First-principles data

r²SCAN on HSE06 geometries run on α-quartz O₂Si, (Mg_Si + Kᵢ) complex, charge state 0, total spin 1/2, approximate point group C1 (remark: HSE06, which gave the structure, may spread the hole too far) finished: total potassium spin population = 0.01 electrons, total magnesium spin population = -0.01 electrons, total oxygen spin population = 1.00 electrons, total silicon spin population = 0.00 electrons